First-principles data

| Compound | Case | Method | Remark | Result |
|---|---|---|---|---|
| surface dissociation step CH2CH2NH2* + * → CHCH2NH2* + H* on Co/Si-terminated CoSi2(110) | - | rev-vdW-DF2 | this method missed its lab check | activation energy from the adsorbed reactant 0.85 eV |
| Al(CH3)Cl2* dissociating to AlCl2* + CH3* on Al/Cu-terminated η2 CuAl(001) in the b < c < a axis convention | - | optB88-vdW//rev-vdW-DF2 | the same calculation in rev-vdW-DF2 missed its lab check | activation energy from the adsorbed reactant 0.65 eV; transition-state level on the energy profile, with the gas-phase reactant as zero -1.47 eV |
| HCOOH(ads) → COOH(ads) + H(ads) on Rh(211) at a Cl precoverage of 5.6 nm⁻² | 1.07 nm² cell | RPBE//rev-vdW-DF2 | the barrier may be too high, as the path starts above the reactants' lowest state; the reactant is unbound in this method, so this means little | activation energy from the adsorbed reactant 0.79 eV |
| the reaction MoCp2* → Mo(cyclo[CCHCHCHCH])(Cp)* + H* on Mo/Si-terminated tetragonal MoSi2(110) | - | optB88-vdW//rev-vdW-DF2 | the same calculation in rev-vdW-DF2 missed its lab check | activation energy from the adsorbed reactant 0.41 eV |
| surface dissociation step SiFI2* + * → SiI2* + F* on Si/Ti-terminated Ti5Si3(0001) | - | RPBE//rev-vdW-DF2 | the program warned about an electronic state; the saddle has no imaginary mode on a rigid slab; the barrier may be too low, as DFT didn't follow the whole path | activation energy from the adsorbed reactant 0.68 eV |
| reaction Ru(C6H6)(chd)* → Ru(cyclo[CCHCHCHCHCH])(chd)* + H* on Ru(10-15) | chd: 1,3-cyclohexadiene | r²SCAN+rVV10//rev-vdW-DF2 | the same calculation in rev-vdW-DF2 missed its lab check; an adsorbate's ring lies on the surface, and has nearly left its metal | activation energy from the adsorbed reactant 0.24 eV |
| reaction IrCl3* → IrCl2* + Cl* on Si-terminated IrSi(011) (axes b < a < c) precovered with 3.8 N(CH3)2 per nm² | 1.57 nm² cell | r²SCAN+rVV10//rev-vdW-DF2 | the same calculation in rev-vdW-DF2 missed its lab check on clean surfaces' barriers; the layer rearranges into a higher form than its reference, and a lower one may exist; an adsorbed state may be short-lived; it may split as it lands; the saddle has no imaginary mode on a rigid slab; an earlier saddle may be higher | activation energy from the adsorbed reactant 0.04 eV |
| reaction AlCl3* → AlCl2* + Cl* on Al-terminated θ-CuAl2(001) precovered with 2.2 acac per nm² | 1.83 nm² cell, acac: acetylacetonate | RPBE//rev-vdW-DF2 | the surface itself rearranges; the layer rearranges into a lower form than its reference; the saddle has no imaginary mode on a rigid slab; counts from the reactant's rearranged layer; the top may be too high, as its layer is in a higher form than the reactant's | activation energy from the adsorbed reactant 0.54 eV |
| Co(CO)4* ⟶ Co(CO)3* + CO* on Co/Si-terminated CoSi(100) with a prior CO areal density of 3.4 per nm² | 1.17 nm² cell | RPBE//rev-vdW-DF2 | it may split as it lands; only an estimate, as no saddle converged; the top lies below the separated reactants or products | activation energy from the adsorbed reactant -0.10 eV |
| reaction Hf(CH3O)(MeCp)2(CH3)(NH)* → Hf(CH3O)(MeCp)2(CH3)* + NH* on Hf/N-terminated HfN(100) | - | r²SCAN+rVV10//rev-vdW-DF2 | the same calculation in rev-vdW-DF2 missed its lab check | activation energy from the adsorbed reactant 1.71 eV |
| dissociation of surface-bound cyclo[CH(SiCl)CHCHCHCH] into cyclo[CH(Si)CHCHCHCH]* and Cl* on Mo5Si3(110) terminated by Si | - | optB88-vdW//rev-vdW-DF2 | the same calculation in rev-vdW-DF2 missed its lab check | activation energy from the adsorbed reactant 0.83 eV |
| carbon-depositing step CHCHC* → C2H2* + C* on aluminum-terminated NiAl(100) | - | rev-vdW-DF2 | this method missed its lab check | activation energy from the adsorbed reactant 0.97 eV |
| Si2Cl6(ads) → SiCl2SiCl3(ads) + Cl(ads) on Si-terminated NbSi2(10-12) at an Cl precoverage of 7.8 nm⁻² | 1.53 nm² cell | optB88-vdW//rev-vdW-DF2 | the same calculation in rev-vdW-DF2 missed its lab check on clean surfaces' barriers; the surface itself rearranges; the layer rearranges into a lower form than its reference; counts from the reactant's rearranged layer; only an estimate, as no saddle converged | activation energy from the adsorbed reactant 2.23 eV |
| *CH3NCCH2 → *CH3N + *CH2C on the Al-terminated (10-11) facet of Ni2Al3 | - | rev-vdW-DF2 | this method missed its lab check; the barrier may be far too high, as the path may not begin at the reactant's lowest pose | activation energy from the adsorbed reactant 1.61 eV; transition-state level on the energy profile, with the gas-phase reactant as zero -1.61 eV |
| F elimination from adsorbed SiF2CH3 to adsorbed SiFCH3 on Si-terminated ZrSi2(021) (lattice axes c < a < b) | - | r²SCAN+rVV10//rev-vdW-DF2 | the same calculation in rev-vdW-DF2 missed its lab check | activation energy from the adsorbed reactant 1.20 eV |
| reaction Ni(CH2CHCH2)(Cp)* → Ni(cyclo[CCHCHCHCH])(CH2CHCH2)* + H* on Ni/Si-terminated NiSi(111) precovered with 7.8 Ni per nm² | 1.16 nm² cell | rev-vdW-DF2 | this method missed its lab check on clean surfaces' barriers; an adsorbed state may be short-lived | activation energy from the adsorbed reactant 0.75 eV |